DFT results

1. orthorhombic-phase Hf₀.₅Zr₀.₅O₂ with TiN(111) top and bottom electrodes, Zr atom (bonded to 4 O at 2.19 to 2.31 Å and 1 Ti at 2.97 Å; 2.5 Å into the orthorhombic Hf0.5Zr0.5O2 from the electrode's outer plane that the polarization points towards) in a stack: PBEsol ΔSCF on r²SCAN geometries (remark: atoms' shifts narrowly missed their lab check; one small model of the interface; the stack's own moments are left out; a final state screened by an electron from the metal, up to 1 eV under the poorly screened one; the oxide's binding energies are probably too high) ΔBE (Zr 3d, Fermi-referenced solid minus vacuum-referenced ZrF₄ gas) -11.07 eV
2. amorphous SiO2 with 1.4 free OH per nm², etch step (*O)2SiF2 + HCl(g) → (*O)SiClF2 + *OH (HCl breaking the Si-O back bond; once the site has reacted with 1 HF), at the Si that starts bonded to F at 1.58, F at 1.58, O at 1.59 and O at 1.60 Å, whose 1.60 Å bond breaks, 1.45 nm² cell: transition-state theory on RPBE//r²SCAN+rVV10 (remark: r2SCAN+rVV10 missed its lab check on barriers; one patch of a glass that a learned potential made; one site of one small amorphous model; the surface is metastable, as it has a lower form) log10 of the forward rate per vacant site (s⁻¹) from the gas at a reactant partial pressure of 1 Torr and 25 °C -21.6, log10 of the forward rate per vacant site (s⁻¹) from the gas at a reactant partial pressure of 1 Torr and 250 °C -11.3, log10 of the forward rate per vacant site (s⁻¹) from the gas at a reactant partial pressure of 1 Torr and 600 °C -5.8
3. Si0.5Ge0.5(100)-(2×1), with one H on each dimer atom, etch step (*Ge)(*GeH)(*Si)Si(OH) + H2O(g) → (*Ge)(*GeH)Si(OH)2 + *SiH (H2O breaking the Si-Si back bond), at the Si that starts bonded to O at 1.66, Si at 2.36, Ge at 2.40 and Ge at 2.47 Å, whose 2.36 Å bond breaks, 1.22 nm² cell: r²SCAN+rVV10 (remark: one random arrangement of the alloy) outward dipole moment of the cell at the TS relative to the unreacted surface 0.14 e Å, TS Hirshfeld charge (reacting O atom) -0.13 e, TS Hirshfeld charge (reacting H atom) 0.09 e, dipole change Δμ per cell along the outward surface normal (adsorbed-product state minus starting surface) -0.01 e Å
4. near-interface O vacancy in Al₂O₃/4H-SiC(0001), 0.5 Å into the amorphous Al2O3 from interface 2, the C face, (000-1), of 4H-SiC against Al2O3, at a site bonded to 1 Al + 1 C: HISS (remark: one site in one model; a metastable level in HSE06; includes a wider rearrangement of the stack; the carrier is trapped on other atoms nearby; not converged with the cell's size; the same calculation in HSE06 missed its lab check) 0/-1 trap level above the valence band edge of 4H-SiC 2.31 eV, -1/-2 trap level above the valence band edge of 4H-SiC 1.65 eV
5. polar orthorhombic Hf₀.₅Zr₀.₅O₂ (space group Pca2_1) with 6.25% of the cations replaced by La and 6.25% by Ta, (001) layer biaxially strained by 0%, one Hf₁₄Zr₁₄La₂Ta₂O₆₄ quasirandom cell, no configurational averaging: r²SCAN+rVV10 density 8.271 g/cm3, ω_eff of the polar phonons 292 cm^-1
6. gas-phase dissociation Ru(cod)⁺ → Ru + cod⁺, cod: 1,5-cyclooctadiene: ωB97M-V//ωB97X-D3(BJ) (remark: not checked against measurements; an atom's spin-orbit lowering may be too small) 0 K dissociation energy 5.35 eV
7. 5-layer stack of BN in Ab Bc Ca Bc Cb stacking, bottom-up stacking notation, uppercase anions: rev-vdW-DF2 with spin-orbit coupling (remark: not checked against measurements) avg. ESP at layer 2 atoms minus avg. ESP at layer 1 atoms (bottom-up numbering) 163.1 mV, avg. ESP at layer 3 atoms minus avg. ESP at layer 2 atoms (bottom-up numbering) 137.1 mV, avg. ESP at layer 4 atoms minus avg. ESP at layer 3 atoms (bottom-up numbering) -133.9 mV, avg. ESP at layer 5 atoms minus avg. ESP at layer 4 atoms (bottom-up numbering) -30.8 mV
8. CH₃C(O)CHC(C)O_ads → CH₃C(O)CHCC_ads + O_ads on silicon-terminated CoSi₂(111): r²SCAN+rVV10//rev-vdW-DF2 (remark: the same calculation in rev-vdW-DF2 missed its lab check; the surface itself rearranges) energy barrier for the surface reaction from the adsorbed initial state 0.84 eV
9. cubic columbium (Nb) in Im3̄m, no. 229, under (001)[100] shear, all other stress components relaxed: r2SCAN meta-GGA (remark: the structure may change to another form before the highest stress) bond length d of the most stretched Nb–Nb pair at a shear strain of 4.4% 2.903 angstrom, bond length d of the most stretched Nb–Nb pair at a shear strain of 5.2% 2.912 angstrom, bond length d of the most stretched Nb–Nb pair at a shear strain of 6.1% 2.920 angstrom, bond length d of the most stretched Nb–Nb pair at a shear strain of 7% 2.929 angstrom, bond length d of the most stretched Nb–Nb pair at a shear strain of 10.5% 2.966 angstrom, bond length d of the most stretched Nb–Nb pair at a shear strain of 14% 3.004 angstrom
10. elementary step TiCl₄* + * → TiCl₃* + Cl* on C54-TiSi₂(111) with Si termination: harmonic transition-state theory on optB88-vdW//rev-vdW-DF2 (remark: the same calculation in rev-vdW-DF2 missed its lab check on barriers) 200 °C forward rate constant, log10(k/s⁻¹) 10.5, 300 °C forward rate constant, log10(k/s⁻¹) 10.9, 400 °C forward rate constant, log10(k/s⁻¹) 11.2, lg(k_rev/s⁻¹) at 300 °C, site-normalised, unit coverages 9.4, log10 of the reactive sticking probability at 300 °C 0.0
11. Ni single atom on defective free-standing 1H-MoSe₂ monolayer with a four-atom vacancy (1 Mo + 3 neighbouring Se) cut from the upper side: HSE06+rVV10 on r²SCAN+rVV10 geometries (remark: the same calculation in r2SCAN+rVV10 missed its lab check) adsorption energy at the most stable site, relative to the isolated atom (positive = bound) 4.22 eV, energy relative to an adatom on the pristine sheet at its deepest site -2.25 eV
12. bare W(110) versus amorphous Si3N4 with 4.3 NH2 and 4.3 NH per nm², initial uptake of HfCl4 after the inhibitor 1-hexyne (100 Pa; a layer with a one-molecule gap in each cell wherever it stays), precursor at 10 Pa: transition-state theory on optB88-vdW//r²SCAN+rVV10 (no better than guessing on published processes) (remark: r2SCAN+rVV10 missed its lab check on sticking probabilities; first steps on ideal surfaces, not a film's selectivity; one patch of a glass that a learned potential made; the limits are for a further step that takes 1 s or no time; the slab has a lower form; this approach missed its lab check on selectivity; uptake on Si3N4 may be too high; uptake on W(110) is rough) lower bound on log10 of the ratio of uptake rates, W(110) to Si₃N₄, at 150 °C -18.6, lower bound on log10 of the ratio of uptake rates, W(110) to Si₃N₄, at 250 °C -18.5, lower bound on log10 of the ratio of uptake rates, W(110) to Si₃N₄, at 350 °C -18.3, upper limit of the log10 uptake-rate ratio W(110)/Si₃N₄ at 150 °C -16.1, upper limit of the log10 uptake-rate ratio W(110)/Si₃N₄ at 250 °C -13.9, upper limit of the log10 uptake-rate ratio W(110)/Si₃N₄ at 350 °C -12.3